H-covered Si(001)-2×1, strained by +3.0% in its plane, reaction SiCl2(g) + H* → SiHCl2* (insertion in a surface bond) at a surface Si atom, 2.51 nm² cell | transition-state theory on ωB97M-V//r2SCAN+rVV10 with a CCSD(T) cluster correction (remark: not checked against measurements) | log10 of the rate of crossing the barrier in s⁻¹ (from the gas at 1 Torr, per free site, 400 °C): -0.4 | log10 of the rate of crossing the barrier in s⁻¹ (from the gas at 1 Torr, per free site, 600 °C): 0.1 | log10 of the rate of crossing the barrier in s⁻¹ (from the gas at 1 Torr, per free site, 800 °C): 0.5 | log10 of the rate of crossing the barrier in s⁻¹ (from the gas at 1 Torr, per free site, 1000 °C): 0.7 | log10 of the rate constant of crossing the barrier in s⁻¹ (from the adsorbed state, 400 °C): 6.7 | log10 of the rate constant of crossing the barrier in s⁻¹ (from the adsorbed state, 600 °C): 7.9
α-cristobalite SiO2(101) with 2.4 OSiMe3 and 2.4 OH per nm², etch step (*O)Si(CH3)3 + H2O(g) → *OH + Si(CH3)3(OH)(g) (H2O breaking the last Si-O back bond), 1.63 nm² cell | transition-state theory on HSE06-D3(BJ)//r2SCAN+rVV10 (remark: r2SCAN+rVV10 missed its lab check on barriers; a higher saddle may lie on the way) | log10 of the rate of crossing the barrier in s⁻¹ (from the gas at 1 Torr, per free site, 250 °C): -9.9 | log10 of the rate of crossing the barrier in s⁻¹ (from the gas at 1 Torr, per free site, 600 °C): -5.3 | log10 of the rate constant of crossing the barrier in s⁻¹ (from the adsorbed state, 25 °C): -19.0 | log10 of the rate constant of crossing the barrier in s⁻¹ (from the adsorbed state, 250 °C): -5.7 | log10 of the rate constant of crossing the barrier in s⁻¹ (from the adsorbed state, 600 °C): 1.3
Si0.5Ge0.5(100)-(2×1), with one Cl on each dimer atom, etch step (*Ge)2(*SiCl)GeCl + HCl(g) → (*Ge)2GeCl2 + *SiHCl (HCl breaking the Ge-Si dimer bond), at the Ge that starts bonded to Cl at 2.16, Ge at 2.44, Ge at 2.45 and Si at 2.47 Å, whose 2.47 Å bond breaks, 1.22 nm² cell | transition-state theory on HSE06-D3(BJ)//r2SCAN+rVV10 (remark: r2SCAN+rVV10 missed its lab check on barriers; one random arrangement of the alloy) | log10 of the rate of crossing the barrier in s⁻¹ (from the gas at 1 Torr, per free site, 25 °C): -24.3 | log10 of the rate of crossing the barrier in s⁻¹ (from the gas at 1 Torr, per free site, 250 °C): -12.7 | log10 of the rate of crossing the barrier in s⁻¹ (from the gas at 1 Torr, per free site, 600 °C): -6.4 | log10 of the rate constant of crossing the barrier in s⁻¹ (from the adsorbed state, 25 °C): -18.0 | log10 of the rate constant of crossing the barrier in s⁻¹ (from the adsorbed state, 250 °C): -5.4
chlorine-terminated Ge(110) surface, reaction SiH2Cl2(g) + Cl* → H* + SiHCl3(g) (exchange with a surface group; the two bonds swap partners) at a surface Ge atom, cell cross-section 1.36 nm² parallel to the surface | transition-state theory on ωB97M-V//r2SCAN+rVV10 with a CCSD(T) cluster correction (remark: not checked against measurements; includes the strain of a crowded layer) | log10 of the rate of crossing the barrier in s⁻¹ (from the gas at 1 Torr, per free site, 300 °C): -16.7 | log10 of the rate of crossing the barrier in s⁻¹ (from the gas at 1 Torr, per free site, 400 °C): -14.1 | log10 of the rate of crossing the barrier in s⁻¹ (from the gas at 1 Torr, per free site, 500 °C): -12.1 | log10 of the rate constant of crossing the barrier in s⁻¹ (from the adsorbed state, 300 °C): -8.8 | log10 of the rate constant of crossing the barrier in s⁻¹ (from the adsorbed state, 400 °C): -5.9 | log10 of the rate constant of crossing the barrier in s⁻¹ (from the adsorbed state, 500 °C): -3.7
(0001) surface of β-Si$_3$N$_4$ terminated by Cl (6.0 nm⁻²) and NH (6.0 nm⁻²), etch step (*N)2(*NH)SiCl + HCl(g) → (*N)2SiCl2···*NH2 (HCl adding across the Si-N back bond (to *NH)), computational cell spanning 1.50 nm² in the surface plane | transition-state theory on HSE06-D3(BJ)//r2SCAN+rVV10 with a CCSD(T) cluster correction (remark: r2SCAN+rVV10 missed its lab check on barriers) | log10 of the rate of crossing the barrier in s⁻¹ (from the gas at 1 Torr, per free site, 25 °C): -33.4 | log10 of the rate of crossing the barrier in s⁻¹ (from the gas at 1 Torr, per free site, 250 °C): -18.3 | log10 of the rate of crossing the barrier in s⁻¹ (from the gas at 1 Torr, per free site, 600 °C): -10.2 | log10 of the rate constant of crossing the barrier in s⁻¹ (from the adsorbed state, 25 °C): -26.9